| compound | symmetry | case | functional | remark | defect formation enthalpy ΔHf [eV] |
|---|---|---|---|---|---|
| In5AlAs6 | Pm | neutral antisite arsenic on the indium sublattice (site 3 of 5), vs. pure elements, 24 atoms/cell | r2SCAN meta-GGA | - | 1.95 |
| Ga6AlAsSb6 | R3m | neutral O interstitial, 42-atom cell, from the pure elements | r2SCAN meta-GGA | - | -2.40 |
| Ca2HfPt4Ga3 | P-4m2 | neutral antisite hafnium on the platinum sublattice (site 1 of 3), vs. pure elements, 30 atoms/cell | PET-OMat-S (machine-learned potential) | - | 1.44 |
| TaWMoSi6 | I4mm | neutral antisite tantalum on the tungsten sublattice, vs. pure elements, 36 atoms/cell | HSE06 hybrid DFT | doubtful: it includes the strain energy of another functional's geometry | -0.20 |
| Rb4HCl2Br | P2/m | neutral Rb vacancy (next to 2 Br, 3 Cl and 1 H), 32-atom cell, from the pure elements | WC | doubtful: it includes the strain energy of another functional's geometry | 3.60 |
| Ti4Si2CN | P-3m1 | neutral vacancy on the nitrogen sublattice, vs. pure elements, 32 atoms/cell | r2SCAN meta-GGA | doubtful | 4.47 |
| La2ScTe2S2 | I4/mmm | neutral nitrogen at an interstitial site, vs. pure elements, 35 atoms/cell | DFT-LDA | doubtful: it includes the strain energy of another functional's geometry | -2.29 |
| TaMoCuAl8 | Cm | neutral antisite molybdenum on the aluminum sublattice (next to 7 Al, 3 Cu and 2 Mo), vs. pure elements, 33 atoms/cell | SG4 | doubtful: it includes the strain energy of another functional's geometry | 0.97 |
| K2FeCuC6N6 | P-1 | neutral vacancy on the potassium sublattice, vs. pure elements, 32 atoms/cell | r2SCAN meta-GGA | doubtful: it includes the strain energy of another functional's geometry | 4.37 |
| RbKCd2As2 | P4mm | neutral vacancy on the potassium sublattice, vs. pure elements, 24 atoms/cell | DFT-LDA | doubtful: it includes the strain energy of another functional's geometry | 1.78 |
| CaMg3O4 | Pmmm | neutral vacancy on the oxygen sublattice (site 3 of 3), vs. pure elements, 32 atoms/cell | DFT-LDA | doubtful: it includes the strain energy of another functional's geometry | 7.13 |
| Ta2AgAl3 | P63/mmc | neutral vacancy on the silver sublattice, vs. pure elements, 36 atoms/cell | PET-OMAD-S (machine-learned potential) | - | 0.80 |